* trigonal Ga$_{3}$Al$_{3}$P$_{2}$Sb$_{4}$ [P3m1], uniaxially strained by +0.75% along [11-20]: DFT-PBEsol atomic volume 26 Å³ per atom
* trigonal NiAgBi$_{2}$ [P-3m1]: PET-OMat-S (machine-learned potential) atomic volume 23 Å³ per atom